Calculated properties

Formula; Symmetry; System; Theory; Remark; Result
SnHgCu2SSe3; Cm; uniaxial [001] strain of -1.5%, laterally clamped; DFT-r2SCAN; -; "mean distance to the closest neighbouring atom 2.386 Å; shortest Sn–neighbor distance in the first coordination shell 2.458 Å; distance from tin to the furthest atom in its first coordination sphere 2.574 Å"
BiY; Pm-3m; lattice fixed to that of ScBi; DFT-HSE06; doubtful; average vF 4.131 10⁵ m/s
TaVIr10; Imm2; -; DFT-PBEsol; -; volume per atom 14 A^3/atom
Sc2HfPd; P4/mmm; -; MACE-MPA-0 (machine-learned potential); -; "shear modulus (VRH average) 34.62 GPa; VRH Young's modulus 91.91 GPa; elastic stiffness constant C11 150.5 GPa; elastic stiffness constant C12 53.11 GPa; elastic stiffness constant C13 74.31 GPa; elastic stiffness constant C33 101.7 GPa"